When NiGaSb (No. 166) is calculated with DFT-LDA (remark: doubtful: it includes the strain energy of another functional's geometry), the E_form is -0.25 eV atom⁻¹.

When silver indium sulfide (No. 115) is calculated with r²SCAN, the computed minimum direct band gap is 0.641 eV. When AgInS2 (chalcopyrite, I-42d) is measured, the band gap is 1.91 eV (300 K, direct, photoconductivity).

We ran r²SCAN on AlSiP (No. 8) and found that its unit cell dimension a is 6.689 Å, its b-axis length is 3.866 Å, its lattice parameter c is 9.531 Å, its crystal density is 2.319 g/cm3, its ⟨dNN⟩ is 2.338 Å and its average nearest-neighbor distance around P (CN = 4) is 2.362 Å.

We ran GGA-PBEsol on Ta6BSi2 (No. 189) and found that its lowest zone-center optical phonon frequency (negative if imaginary) is -80.07 cm-1.

When AgCu2Al4 (No. 139) (on the lattice of RhCu2Al4) is calculated with GGA-PBEsol, the N(E) within ~0.2 eV of EF is 0.281 states/eV per atom.

When Cd2STe (P-4m2) (+2.4% uniaxial strain along [100]) is calculated with Stillinger-Weber (force field), the V/N is 29.4 Å³/atom.

We ran HSE on calcium nitride (No. 164) (+2.4% biaxial strain in the (10-10) plane, other dimensions held) and found that its lowest zone-center optical phonon frequency (negative if imaginary) is 109.4 cm-1.

When CaY3Pt4Zn2 (No. 5) (on the lattice of CaY3Pt4Cd2) is calculated with HSE, the computed band gap is 0.00 eV.

When Na2NiSnTe4 (I-4) is calculated with r2SCAN+rVV10, the E_form is -0.46 eV atom⁻¹.

When TaNi6Cd (No. 123) is calculated with rev-vdW-DF2, the E_form is -0.19 eV atom⁻¹.

When Ti2PtAl3 (Cmmm) is calculated with EAM (force field) (remark: doubtful: it relaxed to a cell whose proportions differ from the given one's by over 8%), the compression modulus is 108 GPa.

We ran GGA-PBEsol on Cu3AsSe4 (No. 215) (at 0.5 GPa) and found that its N(E) within ~0.2 eV of EF is 0.403 states/eV per atom.

When Mo3RhPt2 (P4/mmm) (on the lattice of Ta3RhPt2) is calculated with HISS+SOC, the N(E) within ~0.2 eV of EF is 0.584 states/eV per atom.

We ran r²SCAN on magnesium metasilicate (No. 72) and found that its conduction-band effective mass is 0.50 m_0.

We ran vdW-DF-cx on TlCdFBr2 (P21/m) (+1% biaxial strain in the (001) plane) and found that its energy relative to the unstrained structure is 0.533 meV/atom and its average in-plane stress (tensile positive) is 0.327 GPa.

We ran evGW@r2SCAN on MgZn3Se2Te2 (No. 156) (-3.6% biaxial strain in the (0001) plane, other dimensions held) and found that its computed band gap is 2.39 eV.